Calculated properties

compound; system; theory; remark; result
non-crystalline SiO2 having 1.4 free OH groups per nm² of surface; one impact of a neutral 25 eV Ar atom, incident along the normal, on a line that passes 1.52 Å from O 3.6 Å below the top and 1.12 Å from O 6.3 Å below the top, slab at 0 K, depths below the host's highest atom, negative above it; r2SCAN molecular dynamics; "one trajectory, not a mean; a learned potential made the glass"; depth of the projectile (at 517.5 fs) -2.40 Å
freestanding (11-20)-oriented film of wurtzite ZnO (P63mc, 10 cation layers thick); with 1 × (O added as a peroxide) on each face per 29 Å² cell; r2SCAN+rVV10; "the same calculation in HSE06 missed its lab check; the k-mesh can miss a band edge"; ionisation energy (from the bulk band edge, mean of both faces) 6.68 eV
elementary step Al(CH3)F* + * → Al(CH3)* + F* on Mo(321); -; RPBE//rev-vdW-DF2; this method puts whole depositions too far uphill; reaction energy (each species adsorbed separately) -0.26 eV
gaseous dichloro(methyl)aluminium (AlMeCl2); Al atom (bonded to C and 2 Cl), isolated molecule; PBEsol ΔSCF on r2SCAN+rVV10 geometries; its lab check passed, but lacked some of these elements; core-level Al 2p3/2 binding-energy shift (relative to Al bonded to 3 Cl in gaseous AlCl3) -1.02 eV
Si-on-Nb antisite defect 4.1 Å under the Si-terminated (10-12) face of NbSi2; -; rev-vdW-DF2; -; "height of Si above the clean surface's top atoms -3.83 Å; displacement of Si from the lattice site 0.77 Å; distance from Si to the nearest Si 2.42 Å; distance from Si to the nearest Nb 2.65 Å; Bader charge of Si -0.13 e; largest displacement of a host atom 0.35 Å"
overall reaction IrF6(g) + 4 Al(CH3)3(g) = IrAl(s) + 3 Al(CH3)F2(g) + 9 CH3(g); -; ωB97M(2) with measured sublimation enthalpies and rev-vdW-DF2's formation energy of the solid; the same calculation in ωB97M-V missed its lab check; reaction enthalpy at 298 K -1.37 eV
the 180° domain wall on (31-40) in wurtzite ZnS; an IDB* with a kink every 3½ cells, whose step moves those kinks, at -4% biaxial strain across the polar axis; r2SCAN+rVV10; -; "mean bond length of Zn (inside a domain) 2.287 Å; mean bond length of Zn (at the wall) 2.279 Å; mean bond length of Zn (at the moving wall's transition state) 2.275 Å"
gaseous CuCl(NCMe)⁺; doublet, cation of: (acetonitrile)chlorocopper; ωB97X-D3(BJ); -; "zero-point energy 1.313 eV; highest harmonic wavenumber 3175 cm-1"
Pbcn-phase HfO2 with Ti substituting 3.12% of the cations; stress-free, one quasi-random Hf31TiO64 cell; HSE06 on r2SCAN+rVV10 geometries; not checked against measurements; calculated band gap (counting any defect levels) 5.3 eV
tetragonal (P42/nmc) ZrO2 with Y on 3.12% of the cation sites and Nb on 3.12% of the cation sites; stress-free, one quasi-random Zr30YNbO64 cell; DFT-PBEsol; not checked against measurements; mean optical permittivity 5.59
low-density non-crystalline InGaZnO4 (mass density 5.53 g/cm³); "O atom (of a hydroxyl; neighbours Zn at 1.98 Å (which has 4 O), In at 2.15 Å (5 O), In at 2.49 Å (6 O); H at 1.020 Å; 1.02 Å from the defect) at interstitial H (charge +1; as a hydroxyl; nearest metals Zn at 2.3 Å, Ga at 2.5 Å, In at 2.6 Å, Zn at 2.8 Å and In at 2.9 Å)"; HSE06 on r2SCAN geometries; "such values missed their lab check; a learned potential made the glass"; "quadrupole coupling C_Q of ¹⁷O -3.24 MHz; field-gradient asymmetry η 0.86"
the reaction cyclo[CH2CH2CH2CHCH]* → cyclo[CH2CH2CHCHCH]* + H* on Si-terminated tetragonal MoSi2(112); -; r2SCAN+rVV10//rev-vdW-DF2; the same calculation in rev-vdW-DF2 missed its lab check; "activation barrier from the adsorbed reactant 0.97 eV; energy of the transition state relative to the gas-phase reactant -0.58 eV"